Computed values

Task: estimate the r²SCAN + Boltzmann transport with electron-phonon scattering result for epsilon-dititanium nitride (remark: this method missed its lab check on Hall coefficients for a constant mean free path; so anisotropic that a polycrystal's value can lie far from the mean).
Answer: low-field Hall coefficient R0 for H ∥ a at T = 295 K -2.70 ×10⁻¹⁰ m³/C, low-field ordinary Hall coefficient RH at 295 K for B ∥ c 13.9 ×10⁻¹⁰ m³/C, directional mean of the ordinary Hall coefficient for ωcτ ≪ 1 at 295 K (RH < 0 for electrons) 2.84 ×10⁻¹⁰ m³/C and μ_Hall (295 K, e-ph scattering only, from direction-averaged quantities) 12 cm²/Vs

Task: estimate the r²SCAN + Boltzmann transport with a constant relaxation time result for LiPtIn2 [Fm-3m] (r2SCAN structure) (remark: this method missed its lab check on Hall coefficients for a constant mean free path).
Answer: ordinary Hall coefficient R0 in the weak-field limit at 295 K (negative for electron-like carriers) 1.76 ×10⁻¹⁰ m³/C

Task: estimate the PBEsol + Boltzmann transport with a constant relaxation time result for BaPd [Cmcm] (r2SCAN structure, axes a < c < b) (remark: the same calculation in r2SCAN missed its lab check on Hall coefficients for a constant mean free path; the mean Hall coefficient's sign depends on the scattering that is assumed; so anisotropic that a polycrystal's value can lie far from the mean).
Answer: low-field Hall coefficient R0 for H ∥ a at T = 295 K 20.5 ×10⁻¹⁰ m³/C, initial slope dρ_H/dB of the ordinary Hall resistivity for B ∥ b at 295 K (negative if electron-like) 13.2 ×10⁻¹⁰ m³/C, low-field ordinary Hall coefficient RH at 295 K for B ∥ c -75.0 ×10⁻¹⁰ m³/C and directional mean of the ordinary Hall coefficient for ωcτ ≪ 1 at 295 K (RH < 0 for electrons) -13.8 ×10⁻¹⁰ m³/C

Q: What does LAK + Boltzmann transport with a constant mean free path give for Ni5Ga3Sn2 [Cmcm] (r2SCAN cell and atomic positions, with b > c > a) (remark: the same calculation in r2SCAN missed its lab check; so anisotropic that a polycrystal's value can lie far from the mean)?
A: The low-field Hall coefficient R0 for H ∥ a at T = 295 K is 4.17 ×10⁻¹⁰ m³/C, the initial slope dρ_H/dB of the ordinary Hall resistivity for B ∥ b at 295 K (negative if electron-like) is -0.118 ×10⁻¹⁰ m³/C, the low-field ordinary Hall coefficient RH at 295 K for B ∥ c is 0.350 ×10⁻¹⁰ m³/C and the directional mean of the ordinary Hall coefficient for ωcτ ≪ 1 at 295 K (RH < 0 for electrons) is 1.47 ×10⁻¹⁰ m³/C.